Simulation summary

When aluminum incorporated on the germanium sublattice in CoGeNi3Si3 (space group R3, rhombohedral) (1/4 substitution) is calculated with HISS, the DOS within ~0.4 eV of EF is 0.174 states/eV per atom.
When LaN2OTa (space group Pmc21, orthorhombic) is calculated with HISS, the effective mass of electrons is 0.53 mₑ.